Computed values

1. cubic MgHfRh2 (space group Fm-3m): r²SCAN 1D u_rms(Mg) at 298 K 0.073 Å, 1D u_rms(Hf) at 298 K 0.062 Å, 1D u_rms(Rh) at 298 K 0.064 Å